We ran r²SCAN on GaNb₄C₂ (Cmcm) and found that its density is 7.91 g/cm³, its formation energy with respect to competing phases is 26 meV/atom, its energy of cohesion is 6.85 eV per atom and its N(EF) is 0.42 per eV per atom.

We ran r2SCAN+rVV10 on Hf₃GeN (Cmcm) and found that its density is 12.93 g/cm³, its formation energy with respect to competing phases is -18 meV/atom, its energy of cohesion is 7.05 eV per atom and its N(EF) is 0.40 per eV per atom.

When Cu₂Ni₅V (I4/mmm) is calculated with r²SCAN, the density is 9.01 g/cm³, the formation energy with respect to competing phases is 21 meV/atom, the energy of cohesion is 4.54 eV per atom and the N(EF) is 0.53 per eV per atom.

When InPt₂Pr₂ (P4/mbm) is calculated with r²SCAN, the density is 10.81 g/cm³, the formation energy with respect to competing phases is 30 meV/atom and the N(EF) is 0.60 per eV per atom.